Calculated properties

Q: What does rev-vdW-DF2//r²SCAN+rVV10 give for the reaction N-H* + PCl3 → N-PCl2* + HCl on amorphous Si3N4 with 4.3 NH2 and 4.3 NH per nm² (1.16 nm² cell) (remark: r2SCAN+rVV10 missed its lab check on barriers; its edge-sharing tetrahedra may be unusually reactive; one patch of a glass that a learned potential made; the slab has a lower form)?
A: The apparent activation energy relative to the separated reactants is -0.48 eV.

Q: What does PBEsol ΔSCF on r²SCAN+rVV10 geometries give for a C atom (bonded to 3 H and O) of intact adsorbed MeOH on amorphous Al₂O₃ surface with OH at an areal density of 7.2 nm⁻² (adsorbed at a surface density of 0.90 × 10¹⁴ per cm²) (remark: not checked against measurements; one small patch, and a learned potential made the glass; the surface is metastable, as it has a lower form)?
A: The C 1s binding energy shift relative to C bonded to 3 H and O in gas-phase methanol is -0.10 eV.

Task: estimate the harmonic transition-state theory on rev-vdW-DF2 result for *CH₃CHCHC → *CH₃CCHC + *H over Ru(101̄1) (remark: this method missed its lab check on barriers).
Answer: log₁₀ of the forward rate constant kf (s⁻¹) at 200 °C 11.1, log₁₀ of the forward rate constant kf (s⁻¹) at 300 °C 11.4, log₁₀ of the forward rate constant kf (s⁻¹) at 400 °C 11.7 and log10 of the reverse rate coefficient in s⁻¹ per surface site at 300 °C, for unit coverages of the reacting species 7.2

Task: estimate the HSE06 on r²SCAN geometries result for a Ga atom (bonded to 4 O; 2.29 Å from the defect) at interstitial H (charge -1; as a hydroxyl; nearest metals Ga at 2.3 Å, In at 2.6 Å, In at 2.7 Å, Ga at 2.7 Å and In at 2.9 Å) in amorphous oxide with a metal composition of In:Ga:Zn = 2:2:1 (remark: such values missed their lab check; a learned potential made the glass; the structure isn't a minimum in HSE06; metals trap two of the electrons, and in HSE06 such forms are almost never as stable as charge +1).
Answer: ⁷¹Ga quadrupole coupling constant (C_Q) -9.0 MHz

Task: estimate the B2GP-PLYP-D3(BJ)//ωB97X-D3(BJ) result for gaseous BH3(PH3) (name: trihydrido(phosphine)boron) (remark: not checked against measurements).
Answer: vertical IP 11.15 eV and adiabatic ionization energy 9.44 eV

Q: What does r2SCAN meta-GGA give for the Al_Ba defect in rhombohedral BaTiO₃?
A: The minimum Al–O interatomic distance in charge state +1 is 1.82 Å and the displacement of Al from the lattice site in charge state +1 is 1.38 Å.

Q: What does HSE06 hybrid DFT give for Sn substituting for B in free-standing single-layer h-BN (remark: depends on the cell's size; a lower bound, as the guest's own compounds aren't counted; not checked against measurements)?
A: The neutral-state formation energy at B-rich chemical potentials, with alpha-phase tin as the Sn source is 6.14 eV and the neutral-state formation energy at N-rich chemical potentials, with alpha-phase tin as the Sn source is 3.47 eV.

Q: What does GGA-PBEsol give for polar orthorhombic (Pca21) Hf0.5Zr0.5O2 with Al on 12.5% of the cation sites and F on 6.25% of the anion sites (stress-free, one quasi-random Hf14Zr14Al4O60F4 cell) (remark: not checked against measurements; a more distorted form of the stress-free polar phase is lower)?
A: The ⟨ε∞⟩ is 4.96.

Q: What does ωB97X-D3(BJ) give for gaseous TeO2(OH)⁺ (singlet, rearranged, cation of: hydroxodioxotellurium)?
A: The charge on the Te atom from Hirshfeld population analysis (HPA) is 1.12 e.

Q: What does optB88-vdW on rev-vdW-DF2 geometries give for an ordered monolayer of the thiol C18H38S (R-SH → RS* + ½ H2, R = octadecyl) on clean copper (111) surface (3.64 molecules/nm², 1 per cell) (remark: not checked against measurements; noisy by about 0.05 eV)?
A: The bare-surface work function Φ0 is 5.08 eV.

Task: estimate the ωB97M-V//ωB97X-D3(BJ) result for gaseous ZnCpMe (name: (cyclopentadienyl)(methyl)zinc) (remark: the ion is at best metastable).
Answer: weight of Zn-centered 4s orbitals in the rearranged anion's excess-electron orbital 42 %, weight of C-centered 2p orbitals in the rearranged anion's excess-electron orbital 20 %, weight of C-centered 2s orbitals in the rearranged anion's excess-electron orbital 6 %, added-electron MO fraction not in occupied free-atom subshells, rearranged anion 32 % and ⟨r²⟩^(1/2) of the extra electron's orbital in the rearranged anion 2.6 Å

Q: What does optB88-vdW//rev-vdW-DF2 give for Al(C₂H₅)I₂/Al₃Ta(110) (Al-terminated) (remark: the same calculation in rev-vdW-DF2 missed its lab check)?
A: The chemisorption or physisorption energy (negative if bound) is -2.24 eV and the formation energy taking Al(s), CH₄(g), HI(g) and H₂(g) as the reference states is -3.00 eV.

Task: estimate the RPBE result for Pd on Ir's site in fcc Ir (Fm-3m) (remark: the same calculation in PBEsol missed its lab check).
Answer: isotropic elastic dipole (positive for lattice expansion) 1.5 eV

Task: estimate the HSE06 hybrid DFT result for a Si dangling bond (backed by three C) near the interface of Al2O3 on 4H-SiC(0001) (0.9 Å into the 4H-SiC from interface 1, the Si face, (0001), of 4H-SiC against Al2O3) (remark: one site in one model; this method failed its lab check).
Answer: vertical transition level for charge +1 to 0 above the VBM of 4H-SiC 2.79 eV, Franck-Condon shift in the final state of the +1 → 0 charge transition 1.13 eV, vertical transition level for charge 0 to +1 above the VBM of 4H-SiC 0.56 eV, Franck-Condon shift in the final state of the 0 → +1 charge transition 1.09 eV and ΔQ = (Σ mi ΔR_i²)^½ between charge states +1 and 0 2.4 amu^½ Å

Task: estimate the scalar-relativistic Hartree-Fock result for the isolated neutral Cr–Au diatomic system (lowest state identified, spin-unrestricted SCF) (remark: unlike r2SCAN's).
Answer: twice the total spin projection (2S_z) at 1.3 Å 5

Q: What does ωB97M(2) with measured sublimation enthalpies and rev-vdW-DF2's formation energy of the solid give for the reaction 13/3 Al(C2H5)3(g) + TiBr4(g) → Al3Ti(s) + 4/3 AlBr3(g) + 13 C2H4(g) + 13/2 H2(g) (remark: the same calculation in ωB97M-V missed its lab check)?
A: The heat of reaction at 298 K (ΔH) is 9.45 eV.

Task: estimate the r2SCAN meta-GGA result for an O atom (bonded to 1 In and 3 Zn at 2.01 to 2.06 Å) in amorphous InGaZnO₄ cooled from the melt at 270 K/ps (quenched structure 5, no defects) (remark: such values missed their lab check; a learned potential made the glass; the sign means little, as η is near 1).
Answer: ¹⁷O quadrupole coupling constant (C_Q) 1.78 MHz and asymmetry parameter of the nuclear quadrupole interaction 0.97

Q: What does r2SCAN meta-GGA give for LiTaO₃ (lithium tantalum oxide) (#161) (LiNbO₃-type, (0001)[11̄00] shear, other stress components relaxed) (remark: not checked against measurements)?
A: The engineering shear strain at peak shear stress is 14 %.

Q: What does scalar-relativistic CCSD(T) give for the isolated neutral Si–Mo diatomic system (lowest-lying state found, central collision (b = 0), energy in the centre-of-mass frame) (remark: not checked against measurements; less sure, as one determinant describes the pair poorly)?
A: The minimum approach distance at an energy of 30 eV is 1.276 Å.

Q: What does rev-vdW-DF2 give for the SiH₂CH₃/Ni(111) adsorption system?
A: The q_Bader(ads) is 0.34 e, the ΔΦ (after minus before adsorption) at one adsorbate per 0.85 nm² is -0.81 eV and the largest harmonic frequency of the adsorbed species is 3034 1/cm.

Task: estimate the r2SCAN meta-GGA result for an O atom (bonded to 3 In and 1 Zn; 2.74 Å from the defect) at an O vacancy holding two H (charge +2; as one H on metal and a hydroxyl; the missing O was bonded to 4 In; nearest metals In at 2.0 Å, In at 2.3 Å, In at 2.4 Å, In at 2.7 Å and In at 3.6 Å) in amorphous oxide with a metal composition of In:Ga:Zn = 2:1:1 (remark: not checked against measurements; a learned potential made the glass; without the cell's charged background, about 0.2 eV higher per unit of positive charge; with the core hole its sign may differ).
Answer: O 1s binding energy shift in the initial-state approximation, relative to the O mean in the pristine film 0.65 eV and O 1s binding energy shift in the initial-state approximation, relative to the same atom without the defect 0.39 eV

Q: What does GGA-PBEsol give for the wurtzite polymorph of GaN with As substituting for 2.08 of every 100 anions (unstrained Ga₄₈N₄₇As supercell) (remark: not checked against measurements)?
A: The κ⊥ (static, perpendicular to c, fixed strain) is 10.39 and the static k value along c at fixed strain is 11.54.

Q: What does r²SCAN+rVV10 give for a surface O atom (bonded to 4 Mg, and to Si of the adsorbate; 0.5 Å above the adsorbate-free surface's top heavy atom) beside intact adsorbed SiH2Cl2 on bare MgO (100) substrate (adsorbed at a surface density of 0.71 × 10¹⁴ per cm²) (remark: a bond of the surface opens)?
A: The shortest O–Mg bond length is 2.27 Å, the longest O–Mg bond length is 2.28 Å and the r(O_surf–Si_ads) is 1.68 Å.

Q: What does r²SCAN-D4//ωB97X-D3(BJ) (ωB97X-V for some structures) give for the pre-reaction complex of the gas-phase ligand exchange MoOF₄ + AlH(CH₃)₂ → MoH(O)F₃ + Al(CH₃)₂F (spin singlet) (remark: not checked against measurements)?
A: The ΔH(298 K) relative to separated reactants is -67.5 kJ mol⁻¹.